Q: What does G0W0@ωB97X-D3(BJ)//ωB97X-D3(BJ) give for gaseous Co(CF3)(CO)3 (name: tricarbonyl(trifluoromethyl)cobalt) (remark: not checked against measurements; a ground state's spin is unsure)?
A: The vertical ionization energy from occupied level 1 (counted from the HOMO, degenerate levels as one) is 8.4 eV, the vertical ionization energy from occupied level 2 (counted from the HOMO, degenerate levels as one) is 9.0 eV, the vertical ionization energy from occupied level 3 (counted from the HOMO, degenerate levels as one) is 10.2 eV, the vertical ionization energy from occupied level 4 (counted from the HOMO, degenerate levels as one) is 10.8 eV, the vertical ionization energy from occupied level 5 (counted from the HOMO, degenerate levels as one) is 14.3 eV and the vertical ionization energy from occupied level 6 (counted from the HOMO, degenerate levels as one) is 14.7 eV.

Task: estimate the G0W0@ωB97X-D3(BJ)//ωB97X-D3(BJ) result for gaseous YCp2H (name: bis(cyclopentadienyl)hydridoyttrium) (remark: not checked against measurements).
Answer: vertical ionization energy from occupied level 1 (counted from the HOMO, degenerate levels as one) 8.5 eV, vertical ionization energy from occupied level 2 (counted from the HOMO, degenerate levels as one) 8.8 eV, vertical ionization energy from occupied level 3 (counted from the HOMO, degenerate levels as one) 9.1 eV, vertical ionization energy from occupied level 4 (counted from the HOMO, degenerate levels as one) 12.8 eV, vertical ionization energy from occupied level 5 (counted from the HOMO, degenerate levels as one) 13.1 eV and vertical ionization energy from occupied level 6 (counted from the HOMO, degenerate levels as one) 13.5 eV